Simulation summary

Sc2ZrN3 in P-3m1, trigonal by phonons alone in r2SCAN, at 300 K -> mean free path of electrons at 300 K in r2SCAN, with any correction for spin-orbit coupling 9.7 nm, phonon-limited resistivity at 300 K in r2SCAN, with any correction for spin-orbit coupling 18.02 μΩ cm
Sc4Bi3Se in Cmmm by the Boltzmann equation for a metal (on r2SCAN's electron-phonon coupling, with PBEsol's spin-orbit correction) -> mean free path of electrons at 300 K in r2SCAN, with any correction for spin-orbit coupling 7.4 nm, phonon-limited resistivity at 300 K in r2SCAN, with any correction for spin-orbit coupling 35.66 μΩ cm, resistivity at 300 K of a square wire 8 nm wide in r2SCAN, with any correction for spin-orbit coupling 51.2 μΩ cm, Drude lifetime of the electrons at 300 K in r2SCAN, with any correction for spin-orbit coupling 13.6 fs, ratio of the highest to the lowest resistivity by direction in r2SCAN, with any correction for spin-orbit coupling 1.15, phonon-limited resistivity at 300 K along the best direction in r2SCAN, with any correction for spin-orbit coupling 33.33 μΩ cm
Ba10Sb4O3 in I4/mmm, tetragonal by the Boltzmann equation for a metal (on r2SCAN's electron-phonon coupling, with PBEsol's spin-orbit correction) -> mean free path of electrons at 300 K in r2SCAN, with any correction for spin-orbit coupling 4.1 nm, phonon-limited resistivity at 300 K 113.49 μΩ cm, resistivity at 300 K of a square wire 8 nm wide in r2SCAN, with any correction for spin-orbit coupling 110.4 μΩ cm, Drude lifetime of the electrons at 300 K in r2SCAN, with any correction for spin-orbit coupling 10.2 fs, ratio of the highest to the lowest resistivity by direction in r2SCAN, with any correction for spin-orbit coupling 5.64, phonon-limited resistivity at 300 K along the best direction in r2SCAN, with any correction for spin-orbit coupling 82.36 μΩ cm
YTi2N3 in P-3m1 by phonons alone in r2SCAN, at 300 K -> mean free path of electrons at 300 K in r2SCAN, with any correction for spin-orbit coupling 4.3 nm, phonon-limited resistivity at 300 K in r2SCAN, with any correction for spin-orbit coupling 33.33 μΩ cm
Ti3ZnN in Cmcm, orthorhombic by phonons alone in r2SCAN, at 300 K -> mean free path of electrons at 300 K in r2SCAN, with any correction for spin-orbit coupling 3.4 nm, phonon-limited resistivity at 300 K in r2SCAN, with any correction for spin-orbit coupling 44.02 μΩ cm
delta′-niobium nitride in P63/mmc, hexagonal by phonons alone in r2SCAN, at 300 K -> mean free path of electrons at 300 K in r2SCAN, with any correction for spin-orbit coupling 15.5 nm, phonon-limited resistivity at 300 K in r2SCAN, with any correction for spin-orbit coupling 17.89 μΩ cm
cubic niobium carbide by phonons alone in r2SCAN, at 300 K -> mean free path of electrons at 300 K in r2SCAN, with any correction for spin-orbit coupling 3.2 nm, phonon-limited resistivity at 300 K in r2SCAN, with any correction for spin-orbit coupling 23.32 μΩ cm
Rh4GeSb3 in Pm, monoclinic by the Boltzmann equation for a metal (on r2SCAN's electron-phonon coupling, with PBEsol's spin-orbit correction) -> mean free path of electrons at 300 K in r2SCAN, with any correction for spin-orbit coupling 7.5 nm, phonon-limited resistivity at 300 K in r2SCAN, with any correction for spin-orbit coupling 44.22 μΩ cm, resistivity at 300 K of a square wire 8 nm wide in r2SCAN, with any correction for spin-orbit coupling 44.4 μΩ cm, Drude lifetime of the electrons at 300 K in r2SCAN, with any correction for spin-orbit coupling 10.9 fs, ratio of the highest to the lowest resistivity by direction 2.75, phonon-limited resistivity at 300 K along the best direction 27.24 μΩ cm
LaNiIn4 in Cmcm, orthorhombic by phonons alone in r2SCAN, at 300 K -> mean free path of electrons at 300 K in r2SCAN, with any correction for spin-orbit coupling 9.3 nm, phonon-limited resistivity at 300 K in r2SCAN, with any correction for spin-orbit coupling 23.14 μΩ cm
ZrSi2-type hafnium digermanide by the Boltzmann equation for a metal (on r2SCAN's electron-phonon coupling, with PBEsol's spin-orbit correction) -> mean free path of electrons at 300 K in r2SCAN, with any correction for spin-orbit coupling 9.3 nm, phonon-limited resistivity at 300 K in r2SCAN, with any correction for spin-orbit coupling 29.36 μΩ cm, resistivity at 300 K of a square wire 8 nm wide in r2SCAN, with any correction for spin-orbit coupling 42.9 μΩ cm, Drude lifetime of the electrons at 300 K in r2SCAN, with any correction for spin-orbit coupling 13.0 fs, ratio of the highest to the lowest resistivity by direction 3.10, phonon-limited resistivity at 300 K along the best direction 22.62 μΩ cm
TiW3 in Immm by the Boltzmann equation for a metal (on r2SCAN's electron-phonon coupling, with PBEsol's spin-orbit correction) -> mean free path of electrons at 300 K in r2SCAN, with any correction for spin-orbit coupling 8.6 nm, phonon-limited resistivity at 300 K in r2SCAN, with any correction for spin-orbit coupling 13.83 μΩ cm, resistivity at 300 K of a square wire 8 nm wide in r2SCAN, with any correction for spin-orbit coupling 20.3 μΩ cm, Drude lifetime of the electrons at 300 K in r2SCAN, with any correction for spin-orbit coupling 12.8 fs, ratio of the highest to the lowest resistivity by direction 1.86, phonon-limited resistivity at 300 K along the best direction 10.71 μΩ cm
LuGa3 in Pm-3m, cubic by the Boltzmann equation for a metal (on r2SCAN's electron-phonon coupling, with PBEsol's spin-orbit correction) -> mean free path of electrons at 300 K in r2SCAN, with any correction for spin-orbit coupling 8.1 nm, phonon-limited resistivity at 300 K in r2SCAN, with any correction for spin-orbit coupling 12.84 μΩ cm, resistivity at 300 K of a square wire 8 nm wide in r2SCAN, with any correction for spin-orbit coupling 25.6 μΩ cm, Drude lifetime of the electrons at 300 K in r2SCAN, with any correction for spin-orbit coupling 6.9 fs, ratio of the highest to the lowest resistivity by direction in r2SCAN, with any correction for spin-orbit coupling 1.00, phonon-limited resistivity at 300 K along the best direction in r2SCAN, with any correction for spin-orbit coupling 12.84 μΩ cm
Ho2GaSe in Cmcm by phonons alone in r2SCAN, at 300 K -> mean free path of electrons at 300 K in r2SCAN, with any correction for spin-orbit coupling 6.9 nm, phonon-limited resistivity at 300 K 37.93 μΩ cm
B2 IrAl in Pm-3m by the Boltzmann equation for a metal (on r2SCAN's electron-phonon coupling, with PBEsol's spin-orbit correction) -> mean free path of electrons at 300 K in r2SCAN, with any correction for spin-orbit coupling 95.0 nm, phonon-limited resistivity at 300 K in r2SCAN, with any correction for spin-orbit coupling 4.50 μΩ cm, resistivity at 300 K of a square wire 8 nm wide in r2SCAN, with any correction for spin-orbit coupling 42.1 μΩ cm, Drude lifetime of the electrons at 300 K 68.9 fs, ratio of the highest to the lowest resistivity by direction in r2SCAN, with any correction for spin-orbit coupling 1.00, phonon-limited resistivity at 300 K along the best direction in r2SCAN, with any correction for spin-orbit coupling 4.50 μΩ cm
Ti2AlN in P63/mmc by phonons alone in r2SCAN, at 300 K -> mean free path of electrons at 300 K in r2SCAN, with any correction for spin-orbit coupling 8.3 nm, phonon-limited resistivity at 300 K in r2SCAN, with any correction for spin-orbit coupling 17.93 μΩ cm
YNiRh2Si2 in Imma, orthorhombic by phonons alone in r2SCAN, at 300 K -> mean free path of electrons at 300 K in r2SCAN, with any correction for spin-orbit coupling 12.5 nm, phonon-limited resistivity at 300 K 21.13 μΩ cm